Calculated properties

Q: What does LDA give for hexagonal Hf4InGaO2 (P-6m2, #187)?
A: The density of states within about 0.2 eV of the Fermi level is 0.643 states/eV per atom.